Simulation summary

crystal; space group; method; tuned share of exact exchange at short range [%]; spread of the Wannier function that it's tuned on [Å²]
BiAsO3; P2_1/c; an optimally tuned hybrid (PBE-based); 22.5; 1.20